Simulation summary

Calculations on Zn substituting for Al next to Ga substituting for Al in α-Al2O3 (charge 0, spin 1/2, about C1 symmetry, nucleus: Al with 6 O at 1.83 to 1.98 Å, 1.88 Å from the atom with the most spin) with DD-PBE0 on HSE06 geometries (remark: HSE06, which gave the structure, may spread the hole too far) yield a ²⁷Al nuclear quadrupole coupling constant (NQCC) of -2.55 MHz and a ∫(ρ↑ − ρ↓) dV over the atom's Voronoi cell of -0.007 electrons.
Calculations on a vacant Al site next to Ge substituting for Al in aluminum nitride AlN (charge 0, spin 1, about C1 symmetry, nucleus: Al with 4 N at 1.87 to 1.89 Å, 1.87 Å from the atom with the most spin, the lower in isotropic coupling's size of 2 such) with DD-PBE0 on HSE06 geometries yield a ²⁷Al nuclear quadrupole coupling constant (NQCC) of -2.98 MHz and a ∫(ρ↑ − ρ↓) dV over the atom's Voronoi cell of 0.001 electrons.